DFT results

| Formula | Symmetry | Method | Electron band mass [m_0] | experimental value |
|---|---|---|---|---|
| MoO(AsO4) | P4/n | r²SCAN+U+rVV10 | 5.70 | - |
| CsMgInAs₂ | C2/m | r²SCAN+rVV10 | 0.19 | - |
| SmSBr | Pmmn | r²SCAN+rVV10 | 0.83 | - |
| RaEuZr₂O₆ | P4/mmm | DFT (r2SCAN) | 0.53 | - |
| CdO | P42/mnm | DFT (r2SCAN) | 0.09 | CdO (Fm-3m): electron mass = 0.2 m_e (300 K) |
| Na2Re3S6 | C2/c | DFT (r2SCAN) | 2.30 | - |
| Sr₃CoRuO₆ | C2/c | r²SCAN+U | 6.70 | - |
| Na₄Ca₂SnP₄ | Cc | r²SCAN+rVV10 | 0.33 | - |
| La₁₂Cu₆O₂₅ | C2 | DFT (r2SCAN) | 1.30 | - |
| RaCuFeF₇ | C2 | r²SCAN+U | 40.00 | - |
| Ra₂CmRuO₆ | Fm3̄m | DFT (r2SCAN) | 0.45 | - |
| ordered Cs₀.₅Rb₀.₅CuF₄ | I4̄ | DFT (r2SCAN) | 1.90 | - |
| CsTiO(AsO4) | Pna21 | DFT (r2SCAN) | 6.00 | - |
| RbHg₂ScF₈ | P1̄ | DFT (r2SCAN) | 0.74 | - |
| weberite-type Ho₃TaO₇ | - | DFT (r2SCAN) | 1.60 | - |
| Ra(AsF6)2 | P1 | r²SCAN+rVV10 | 0.89 | - |
| TmCuW₂O₈ | P2/c | DFT (r2SCAN) | 3.20 | - |
| C₁₂H₁₂N₄O₃ | P1̄ | r²SCAN+rVV10 | 2.20 | - |
| AgBiSCl₂ | Cmcm | DFT (r2SCAN) | 0.39 | - |
| Ca₃BiP | C2/m | r²SCAN+rVV10 | 0.99 | - |
| NaOH | Pbcm | DFT (r2SCAN) | 0.46 | - |
| CsKBeH₄ | Cmcm | DFT (r2SCAN) | 0.78 | - |
| Ba₃LaBiS₆ | R3̄c | r²SCAN+rVV10 | 1.50 | - |
| Li₄HoTm₃S₈ | R3̄m | DFT (r2SCAN) | 0.50 | - |